Calculations on HfPdAgAl (No. 216) with r2SCAN+D3(BJ)-ATM+SOC yield a near-Fermi-level density of states (DOS, window half-width ≈ 0.2 eV) of 0.379 states/eV per atom and a Fermi velocity averaged over the Fermi surface of 5.332 10⁵ m/s.